Computed values

PdXe35 (space group P-6m2), (10-12) surface; r2SCAN+rVV10 (remark: perhaps lowered by a distortion); surface energy per unit area 0.05 J m-2
SnBaAs₂ (space group I4̄2d, #122), (112) facet; r2SCAN+rVV10 (remark: perhaps lowered by a distortion); surface energy per unit area 0.65 J m-2